First-principles data

[rev-vdW-DF2//r2SCAN+rVV10] bare Mo(211) following sulfur adsorption, 2.1 × 10¹⁴ cm⁻² S added, reaction 1/2 S2(g) → S(surface), surface unit cell of 0.97 nm² (remark: r2SCAN+rVV10 missed its lab check; r2SCAN+rVV10's magnetism here may be an artefact): mean reaction energy (from zero up to this coverage) = -3.59 eV, mean reaction energy (from 1.0 per nm² up to this coverage) = -3.64 eV
[RPBE//r2SCAN+rVV10] initially clean diamond(100)-(2×1) with symmetric dimers after adsorption of 19.8 Cl atoms per nm², reaction Cl(g) → Cl(surface), surface unit cell of 1.01 nm² (remark: r2SCAN+rVV10 missed its lab check on metals; a rebuilt layer, which a real surface needn't reach; r2SCAN+rVV10's magnetism here may be an artefact): mean reaction energy (from zero up to this coverage) = -1.53 eV
[rev-vdW-DF2//r2SCAN+rVV10] initially bare Si(100), with buckled dimers (p(2×2)), after adsorbing 6.8 S per nm², reaction 1/2 S2(g) → S(surface), 1.18 nm² cell (remark: r2SCAN+rVV10 missed its lab check on metals; a rebuilt layer, which a real surface needn't reach): mean reaction energy (from zero up to this coverage) = -2.37 eV, mean reaction energy (from 3.4 per nm² up to this coverage) = -2.40 eV
[r2SCAN+rVV10] ZrN(100) surface carrying 19.1 adsorbed oxygen atoms per nm², with no adsorbates beforehand, reaction H2O(g) → O(surface) + H2(g), surface unit cell of 0.84 nm² (remark: not checked against measurements; a rebuilt layer, which a real surface needn't reach; the slab may be too thin): mean reaction energy (from zero up to this coverage) = -1.22 eV
[RPA@PBEsol//r2SCAN+rVV10] fluorinated m-ZrO2(001) [7.5 bridging F nm⁻², 0.9 O nm⁻² → 2 F each], reaction O(surface) + 2 HF(g) → 2 F(surface) + H2O(g), surface unit cell of 1.07 nm² (remark: not checked against measurements; a rebuilt layer, which a real surface needn't reach): mean reaction energy (from zero up to this coverage) = -1.59 eV
[rev-vdW-DF2//r2SCAN+rVV10] initially clean, unterminated 4H-SiC(11-20) after adsorbing 7.5 nm⁻² of F, reaction HF(g) → F(surface) + 1/2 H2(g), surface unit cell of 1.07 nm² (remark: r2SCAN+rVV10 missed its lab check on metals): mean reaction energy (from zero up to this coverage) = -1.61 eV
[rev-vdW-DF2//r2SCAN+rVV10] bare W(100) following fluorine adsorption, 5.0 × 10¹⁴ cm⁻² F added, reaction HF(g) → F(surface) + 1/2 H2(g), surface unit cell of 0.80 nm² (remark: r2SCAN+rVV10 missed its lab check; r2SCAN+rVV10's magnetism here may be an artefact): mean reaction energy (from zero up to this coverage) = -1.79 eV
[r2SCAN+rVV10] initially clean rutile GeO2(110) with 5.6 O atoms per nm² each replaced by 2 Br atoms, reaction O(surface) + 2 HBr(g) → 2 Br(surface) + H2O(g), surface unit cell of 1.07 nm² (remark: not checked against measurements; a rebuilt layer, which a real surface needn't reach; sensitive to the slab's thickness): mean reaction energy (from zero up to this coverage) = -0.79 eV, mean reaction energy (from 3.7 per nm² up to this coverage) = -1.04 eV
[RPBE//r2SCAN+rVV10] bare Ag(111) following nitrogen adsorption, 4.6 × 10¹⁴ cm⁻² N added, reaction N(g) → N(surface), surface unit cell of 0.86 nm² (remark: r2SCAN+rVV10 missed its lab check; a rebuilt layer, which a real surface needn't reach): mean reaction energy (from zero up to this coverage) = -1.91 eV
[RPBE//r2SCAN+rVV10] initially bare Ru(10-10), after adsorbing 4.4 I per nm², reaction HI(g) → I(surface) + 1/2 H2(g), 0.92 nm² cell (remark: r2SCAN+rVV10 missed its lab check; r2SCAN+rVV10's magnetism here may be an artefact): mean reaction energy (from zero up to this coverage) = -1.87 eV
[HSE06//r2SCAN+rVV10] initially clean (10-10) surface of GaN after 4.1 N per nm² have each been replaced by 3 Br, reaction N(surface) + 3/2 Br2(g) → 3 Br(surface) + 1/2 N2(g), surface unit cell of 0.99 nm² (remark: not checked against measurements; a rebuilt layer, which a real surface needn't reach): mean reaction energy (from zero up to this coverage) = -3.60 eV
[rev-vdW-DF2//r2SCAN+rVV10] initially bare α-Al2O3(1-102), after adsorbing 1.6 HF per nm², reaction HF(g) → HF(surface, split or whole), 1.22 nm² cell (remark: not checked against measurements): mean reaction energy (from zero up to this coverage) = -2.12 eV, mean reaction energy (from 0.8 per nm² up to this coverage) = -2.15 eV
[rev-vdW-DF2//r2SCAN+rVV10] rearranged form of bare β-Si3N4(0001), after adsorbing 9.3 HF per nm², reaction HF(g) → HF(surface, split or whole), 1.50 nm² cell (remark: not checked against measurements; a rebuilt layer, which a real surface needn't reach; its edge-sharing tetrahedra may be unusually reactive): mean reaction energy (from zero up to this coverage) = -2.79 eV, mean reaction energy (from 6.0 per nm² up to this coverage) = -0.94 eV
[RPA@PBEsol//r2SCAN+rVV10] TiO2-terminated (001) face of tetragonal SrTiO3, bare to begin with, after each of 5.0 O per nm² is replaced by 2 Cl, reaction O(surface) + 2 HCl(g) → 2 Cl(surface) + H2O(g), surface unit cell of 1.21 nm² (remark: not checked against measurements; a rebuilt layer, which a real surface needn't reach): mean reaction energy (from zero up to this coverage) = -1.39 eV
[RPBE//r2SCAN+rVV10] initially clean monoclinic WO3(001) with 2.8 O atoms per nm² replaced by S, reaction O(surface) + 1/2 S2(g) → S(surface) + 1/2 O2(g), surface unit cell of 1.08 nm² (remark: not checked against measurements): mean reaction energy (from zero up to this coverage) = 1.80 eV
[rev-vdW-DF2//r2SCAN+rVV10] GaAs(110) surface carrying 26.6 adsorbed oxygen atoms per nm², with no adsorbates beforehand, reaction 1/2 O2(g) → O(surface), surface unit cell of 1.35 nm² (remark: r2SCAN+rVV10 missed its lab check on metals; a rebuilt layer, which a real surface needn't reach): mean reaction energy (from zero up to this coverage) = -2.36 eV, mean reaction energy (from 17.7 per nm² up to this coverage) = -2.33 eV
[rev-vdW-DF2//r2SCAN+rVV10] initially bare α-quartz SiO2(0001), closed by siloxane bridges, after adsorbing 2.8 HCl per nm², reaction HCl(g) → HCl(surface, split or whole), 1.44 nm² cell (remark: not checked against measurements; a rebuilt layer, which a real surface needn't reach): mean reaction energy (from zero up to this coverage) = -0.75 eV, mean reaction energy (from 1.4 per nm² up to this coverage) = -0.67 eV
[HSE06//r2SCAN+rVV10] AlN(0001) surface precovered with 3/4 ML NH2 and 1/4 ML NH3 atop Al, with 1.0 HCl per nm² then adsorbed, reaction HCl(g) → HCl(surface, split or whole), surface unit cell of 1.00 nm² (remark: not checked against measurements; a rebuilt layer, which a real surface needn't reach; the polar slab has an unscreened field): mean reaction energy (from zero up to this coverage) = -1.36 eV
[RPBE//r2SCAN+rVV10] bare Rh(100) following fluorine adsorption, 13.9 × 10¹⁴ cm⁻² F added, reaction HF(g) → F(surface) + 1/2 H2(g), surface unit cell of 1.15 nm² (remark: r2SCAN+rVV10 missed its lab check): mean reaction energy (from zero up to this coverage) = 0.62 eV
[RPBE//r2SCAN+rVV10] bare Al(100) following sulfur adsorption, 18.9 × 10¹⁴ cm⁻² S added, reaction 1/2 S2(g) → S(surface), surface unit cell of 1.27 nm² (remark: r2SCAN+rVV10 missed its lab check; a rebuilt layer, which a real surface needn't reach): mean reaction energy (from zero up to this coverage) = -2.10 eV, mean reaction energy (from 12.6 per nm² up to this coverage) = -2.05 eV
[RPBE//r2SCAN+rVV10] initially bare rutile SnO2(110), after replacing 7.0 O per nm² by S, reaction O(surface) + H2S(g) → S(surface) + H2O(g), surface unit cell of 1.29 nm² (remark: not checked against measurements; sensitive to the slab's thickness): mean reaction energy (from zero up to this coverage) = -0.25 eV, mean reaction energy (from 4.7 per nm² up to this coverage) = -0.02 eV
[rev-vdW-DF2//r2SCAN+rVV10] InP(110) surface carrying 10.9 adsorbed chlorine atoms per nm², with no adsorbates beforehand, reaction 1/2 Cl2(g) → Cl(surface), surface unit cell of 1.47 nm² (remark: r2SCAN+rVV10 missed its lab check on metals; a rebuilt layer, which a real surface needn't reach): mean reaction energy (from zero up to this coverage) = -1.61 eV, mean reaction energy (from 8.2 per nm² up to this coverage) = -1.57 eV
[r2SCAN+rVV10] initially bare Pd(100), after adsorbing 9.9 Cl per nm², reaction HCl(g) → Cl(surface) + 1/2 H2(g), 1.21 nm² cell (remark: this method missed its lab check; its electronic state is in doubt; r2SCAN+rVV10's magnetism here may be an artefact): mean reaction energy (from zero up to this coverage) = -0.71 eV
[rev-vdW-DF2//r2SCAN+rVV10] initially bare Ta(110), after adsorbing 4.3 O per nm², reaction O(g) → O(surface), 0.92 nm² cell (remark: r2SCAN+rVV10 missed its lab check): mean reaction energy (from zero up to this coverage) = -8.17 eV
[rev-vdW-DF2//r2SCAN+rVV10] surface-hydroxylated bixbyite Y2O3(111) (3.1 × 10¹⁴ bridging OH/cm²) after HCl uptake of 1.0 × 10¹⁴ cm⁻², reaction HCl(g) → HCl(surface, split or whole), surface unit cell of 1.94 nm² (remark: not checked against measurements; a rebuilt layer, which a real surface needn't reach): mean reaction energy (from zero up to this coverage) = -2.46 eV, mean reaction energy (from 0.5 per nm² up to this coverage) = -2.25 eV
[(RPA+rSE)@PBEsol//r2SCAN+rVV10] (2×1)-reconstructed Ge(100) with one H on every dimer atom after H→F exchange of 3.1 per nm², reaction H(surface) + HF(g) → F(surface) + H2(g), surface unit cell of 1.28 nm² (remark: r2SCAN+rVV10 missed its lab check on metals): mean reaction energy (from zero up to this coverage) = -0.56 eV
[RPBE//r2SCAN+rVV10] (010)-oriented α-phase MoO3 (initially adsorbate-free) with 2 Cl substituted per O removed, at 0.8 O removed per nm², reaction O(surface) + Cl2(g) → 2 Cl(surface) + 1/2 O2(g), surface unit cell of 1.29 nm² (remark: not checked against measurements; a rebuilt layer, which a real surface needn't reach; the slab may be too thin): mean reaction energy (from zero up to this coverage) = 1.61 eV
[RPBE//r2SCAN+rVV10] RuAl(110) surface carrying 4.0 adsorbed oxygen atoms per nm², with no adsorbates beforehand, reaction 1/2 O2(g) → O(surface), surface unit cell of 1.00 nm² (remark: r2SCAN+rVV10 missed its lab check; a rebuilt layer, which a real surface needn't reach; r2SCAN+rVV10's magnetism here may be an artefact): mean reaction energy (from zero up to this coverage) = -3.16 eV, mean reaction energy (from 1.0 per nm² up to this coverage) = -3.35 eV
[RPBE//r2SCAN+rVV10] Si0.5Ge0.5(100) p(2×2) buckled-dimer surface with 6.5 O atoms nm⁻² adsorbed on the initially clean surface, reaction O(g) → O(surface), surface unit cell of 1.23 nm² (remark: r2SCAN+rVV10 missed its lab check on metals; a rebuilt layer, which a real surface needn't reach; one random arrangement of the alloy): mean reaction energy (from zero up to this coverage) = -6.50 eV
[RPBE//r2SCAN+rVV10] rearranged form of bare C54-TiSi2(001), after adsorbing 23.0 F per nm², reaction F(g) → F(surface), 1.57 nm² cell (remark: not checked against measurements; a rebuilt layer, which a real surface needn't reach; r2SCAN+rVV10's magnetism here may be an artefact): mean reaction energy (from zero up to this coverage) = -4.69 eV